Simulation summary

LaRu2GeP in No. 107 by PBEsol -> volume 17 Å³/atom
Na4H4Cl5F3 in No. 8 by r2SCAN (remark: doubtful) -> hole mass (harmonic mean over directions) 2.135 m_e
BaNiSb in No. 198 by r2SCAN -> formation energy -0.7 eV/atom
Nb3Se4 in P63/m, (0001) surface, 3.4 Å film by MS0 (remark: doubtful: it includes the strain energy of another functional's geometry) -> surface energy 0.6 J/m2
Ba2S in No. 129, neutral interstitial Ba, 24-atom supercell, S-rich conditions by r²SCAN+SOC (remark: doubtful: it includes the strain energy of another functional's geometry) -> formation energy 4.1 eV
Sc4Ir3Ag in No. 123, neutral Ag vacancy defect, 32-atom supercell by r2SCAN (remark: doubtful) -> density of states within about 0.4 eV of the Fermi level 0.426 states/eV per atom
HgZn4S2Te3 in R3m by Stillinger-Weber (force field) -> volume 26 Å³/atom
Ru3Ge7 in Im-3m, neutral Ge vacancy (7-fold site), 40-atom cell, Ge-rich by PET-MAD-S 1.6 (machine-learned potential) -> formation energy 1.8 eV